Simulation summary

Calculations on NbWMo14 (space group P4/mmm) with DFT-PBEsol yield an average DOS within approximately ±0.4 eV of the Fermi level of 0.599 states/eV per atom.

With DFT-r2SCAN, we obtain for Cs2CaZn2Se3S (space group Cm) (remark: doubtful) a hole conductivity effective mass (directional harmonic mean) of 0.735 m_0.

Calculations on CuAgHgSiS4 (space group I-4) with DFT-r2SCAN yield a volume of 20.7 Å³ per atom.

With optB86b-vdW, we obtain for Se substituting for O (site 1 of 4) in GaNbO4 (space group C2/m) (1 in 24) (remark: doubtful: it includes the strain energy of another functional's geometry) an energy of substitution of 5.16 eV.

With PET-OMat-S (machine-learned potential), we obtain for SrMg2V2O8 (space group R3m) (remark: doubtful: the cell and its end members may not have kept one structure) an E_mix (ref. Sr3V2O8 and Mg3V2O8, both R-3m) of 115 meV per atom.

With DFT-HSE06, we obtain for Pb3Sn2S5 (space group Immm) a calculated largest gap near E_F of 0.331 eV and a calculated electronic gap between occupied and empty levels of 0.331 eV.

With r2SCAN+D3(BJ), we obtain for a sheet of Mg2Al2Se3Te2 (space group P-3m1) (2 layers) a valence band maximum below the vacuum level of 5.35 eV.

With DFT-PBEsol, we obtain for NbW3Mo8 (space group Cmmm) a formation energy per atom of -0.03 eV/atom.

Calculations on a (001) slab of Pt8Ni (space group I4/mmm) (7.7 Å thick) with optB88-vdW (remark: doubtful: it includes the strain energy of another functional's geometry) yield a γ_surf of 2.24 J/m^2.

Calculations on a (001) slab of KGaSe2 (space group C2/c) (16.1 Å thick) with DFT-r2SCAN yield an electron affinity χ of 2.62 eV.

With DFT-HSE06, we obtain for stannite Cu2CdSiTe4 a calculated largest gap near E_F of 1.278 eV and a calculated electronic gap between occupied and empty levels of 1.278 eV.

With DFT-r2SCAN, we obtain for Lu substituting for Ti in ramsdellite TiO2 (space group Pnma) (1 in 8) a total magnetization of the cell of 1 μ_B and a maximum site-projected spin moment of 0.663 μ_B.

Calculations on CoNi2Zn (space group I4/mmm) with PBEsol+DMFT yield a maximum long-time d-shell magnetic moment in the paramagnetic phase of 1.314 μ_B, a largest instantaneous d-shell moment m_inst of 1.708 μ_B and a quasiparticle mass renormalisation of 4.171.

Calculations on Sb substituting for As in BaZrAs2O8 (space group P-3) (1 in 6) with DFT-r2SCAN (remark: doubtful) yield an energy of substitution of 1.17 eV.

With DFT (LDA), we obtain for a (10-10) slab of CoPtCu4 (space group P-3m1) (4.5 Å thick) an E_vac − E_F of 4.95 eV.

With DFT-r2SCAN, we obtain for Co6Zn2CdSi3 (space group Cmmm) a transverse sound velocity v_t of the polycrystalline aggregate of 3.452 km/s and a Debye temperature Θ_D from the average sound velocity of 509.3 K.

With DFT-r2SCAN, we obtain for a (110) slab of Ti2TaIr (space group P4/mmm) (6.5 Å thick) an average distance from each atom to its closest neighbor of 2.632 Å, a film thickness (nucleus to nucleus) of 4.480 Å and a minimum atomic pair distance r_min of 2.527 Å.

With DFT-PBEsol, we obtain for Ta8CuAuAlGa (space group P422) a volume of 16.7 Å³ per atom.

With DFT-r2SCAN, we obtain for a neutral vacant manganese site in CrMn2SbO6 (space group P2_1/c) (40-atom supercell) (remark: not the ground state) a mean outward relaxation of the nearest neighbours around the defect of 0.108 Å and a maximum atomic displacement in the host lattice of 0.465 Å.

With DFT-PBEsol, we obtain for a (10-10) slab of NaICl2 (space group P6_3/mmc) (3.8 Å thick) an electron affinity χ of 3.98 eV.

With HSE12s, we obtain for a (110) slab of Ti3Rh2Pd (space group P4/mmm) (8.2 Å thick) a calculated band gap of 0.00 eV.

Calculations on substitutional titanium on the vanadium site (14-fold site) in V3Cr (space group P4/mmm) (site fraction 1/24) with DFT-PBEsol yield an average DOS within approximately ±0.4 eV of the Fermi level of 1.374 states/eV per atom.

With DFT-HSE06, we obtain for a (11-20) slab of KSrSb (space group P6_3/mmc) (11.5 Å thick) a calculated E_g (direct) of 0.619 eV.

With DFT-r2SCAN, we obtain for a (100) slab of NaZnAsO4 (sodium zinc arsenate) (space group I-4) (12.8 Å thick) an electron affinity χ of 4.04 eV.

Calculations on a neutral germanium antisite on the tellurium site in Sc10Ge3Te3 (space group P-62m) (32-atom supercell) with DFT-r2SCAN yield an average DOS within approximately ±0.4 eV of the Fermi level of 0.745 states/eV per atom.

With DFT (LDA), we obtain for substitutional palladium on the gold site in Ca2AuAg (space group Fm-3m) (site fraction 1/8) an average DOS within approximately ±0.4 eV of the Fermi level of 0.616 states/eV per atom.

Calculations on a (001) slab of Ca2SiO4 (dicalcium silicate) (space group C2/c) (14.9 Å thick) with HISS yield a calculated band gap of 6.39 eV.

Calculations on a (010) slab of Sc5AlN6 (space group Cmmm) (13.2 Å thick) with DFT-HSE06 yield a calculated band gap of 1.18 eV.

Calculations on a (11-20) slab of TaMo5 (space group P-3m1) (4.5 Å thick) with r2SCAN+SOC yield an E_vac − E_F of 4.47 eV.

Calculations on a neutral scandium antisite on the gold site in ScCo4Au (space group F-43m) (24-atom supercell, elemental reference states) with DFT-PBEsol yield a ΔE_f of -1.04 eV.

Calculations on BaGaGe (space group P-6m2) with DFT-r2SCAN yield an average DOS within approximately ±0.4 eV of the Fermi level of 0.443 states/eV per atom.

With DFT-PBEsol, we obtain for a neutral vacant tungsten site (site 3 of 3) in V2W3CN4 (space group P3m1) (40-atom supercell) an average DOS within approximately ±0.4 eV of the Fermi level of 0.221 states/eV per atom.